Within r2SCAN, O12P4RbSm (space group No. 15) is found to have an E_f of -2.66 eV per atom.